Simulation summary

[r²SCAN+rVV10] AlMe2(OiPr) adsorbed on Si(111), with one CH3 on each top Si atom, molecular adsorbate, areal density 0.87 nm⁻²: shortest nonbonded Al···C distance between adsorbate Al and surface C = 3.01 Å